SmRbS2 (space group R-3m) was studied in DFT-HSE06 (remark: 4f levels left out), where its calculated band-gap energy equals 3.1 eV.